1. 4H-SiC, silicon–vacancy defect pair (Si_{C}–Va_{C}), 4H, q = +1, C1 defect symmetry: HSE06 at r²SCAN's lattice average distance between the defect Si atom and 4 neighboring Si atoms 2.186 angstrom